With r2SCAN, we obtain for BaPd2GeSb (P4/nmm) an interband ε2 (0.5 eV) of 65, an interband ε2 (0.75 eV) of 38, an interband ε2 (1 eV) of 26, an interband ε2 (1.25 eV) of 20, an interband ε2 (1.5 eV) of 14 and an interband ε2 (2 eV) of 7.9.